{"compound": "CuGeO3", "space_group": "R-3", "method": "hybrid DFT (HSE06)", "ε∞": 2.67, "n": 1.63, "birefringence": 0.032, "below-gap reflectance": 0.058, "optical polarizability [Å³ per formula unit]": 7.26, "measured": "CuGeO3 (Pmma): electronic permittivity = 3 (along y, axis labelled y in source)"}
{"compound": "Li(NH3)I", "space_group": "Cmc21", "method": "r2SCAN+rVV10", "phonon cut-off frequency ν_max [1/cm]": 3530, "highest LO phonon frequency at Γ [1/cm]": 3530, "phonon band centre [1/cm]": 973, "θD (from mean phonon frequency) [K]": 1867, "width of the largest phonon bandgap [1/cm]": 1740, "phonon zero-point energy EZP [meV/atom]": 181.0}